Calculated properties

When BiNbO₄ [P3] is calculated with DFT (r2SCAN), the heat of formation is -2.16 eV per atom. When CrZrSe3F [P21/m] is calculated with r²SCAN+rVV10, the heat of formation is -1.65 eV per atom. We ran DFT (r2SCAN) on LiAlW₂N₄ [P3̄m1] and found that its heat of formation is -0.91 eV per atom. We ran DFT (r2SCAN) on CsBeVS₃ [R3m] and found that its heat of formation is -1.18 eV per atom. We ran DFT (r2SCAN) on LaNiSn [Pnma] and found that its heat of formation is -0.65 eV per atom. We ran DFT (r2SCAN) on La₂Mg₂Te₅ [P4₂/nmc] and found that its heat of formation is -1.49 eV per atom. We ran DFT (r2SCAN) on FePd₂Au [I4/mmm] and found that its heat of formation is -0.14 eV per atom. When Ba₂MoSnAs₄ [P2₁/m] is calculated with DFT (r2SCAN), the heat of formation is -0.68 eV per atom. We ran r²SCAN+rVV10 on Co3Ag3Sb4 [P21/m] and found that its heat of formation is 0.02 eV per atom. When CuAl2VN4 [I-42m] is calculated with DFT (r2SCAN), the heat of formation is -1.02 eV per atom. We ran DFT (r2SCAN) on ScZrN [R3̄m] and found that its heat of formation is -1.42 eV per atom. When Pd₂Sn [Pnma] is calculated with DFT (r2SCAN), the heat of formation is -0.53 eV per atom. We ran DFT (r2SCAN) on CoNi₂Ge₂ [Pbcm] and found that its heat of formation is -0.15 eV per atom. We ran DFT (r2SCAN) on BaO [P-43m] and found that its heat of formation is -2.51 eV per atom. In the lab, BaO (Fm-3m) shows a formation enthalpy of -553.5 kJ/mol. We ran DFT (r2SCAN) on SrCaAgF₅ [Pmmn] and found that its heat of formation is -3.45 eV per atom. When Ba₂WS₅ [I4/mcm] is calculated with DFT (r2SCAN), the heat of formation is -1.32 eV per atom. We ran r²SCAN+rVV10 on Tl₄SnS₄ [P2/m] and found that its heat of formation is -0.43 eV per atom. We ran DFT (r2SCAN) on KCu₂Cl₄F [P2₁/m] and found that its heat of formation is -1.31 eV per atom. When PtSc₂S₄ [Immm] is calculated with r²SCAN+rVV10, the heat of formation is -1.51 eV per atom. When Mg₂Sb₂O₇ [P1̄] is calculated with DFT (r2SCAN), the heat of formation is -2.09 eV per atom. When MoNi₂Cu [Pmma] is calculated with DFT (r2SCAN), the heat of formation is 0.01 eV per atom. We ran DFT (r2SCAN) on Sc₂ZrAl [P4/mmm] and found that its heat of formation is -0.25 eV per atom. When Mg₅P₂Te₂ [R3̄m] is calculated with r²SCAN+rVV10, the heat of formation is -0.77 eV per atom. We ran r²SCAN+rVV10 on Ga₅As₄P [R3m] and found that its heat of formation is -0.45 eV per atom. When Zr₇B₃ [P6₃mc] is calculated with DFT (r2SCAN), the heat of formation is -0.33 eV per atom. When ZnMnO2 [I-42d] is calculated with DFT (r2SCAN), the heat of formation is -1.75 eV per atom. When Ni₂HfO₄ [Pnma] is calculated with r²SCAN+U, the heat of formation is -2.22 eV per atom. We ran hybrid DFT (HSE06) on Ni₆CoMn₈O₂₃F [P1] and found that its heat of formation is -1.62 eV per atom. We ran DFT (r2SCAN) on Cu₅NbO₄ [P1̄] and found that its heat of formation is -1.17 eV per atom. When Li2Mn(CO3)2(O2) [P-1] is calculated with r²SCAN+U, the heat of formation is -1.65 eV per atom. When MgHfMn2 [P4/mmm] is calculated with DFT (r2SCAN), the heat of formation is 0.09 eV per atom. When KMn₄As₃ [P4/mmm] is calculated with r²SCAN+rVV10, the heat of formation is -0.55 eV per atom.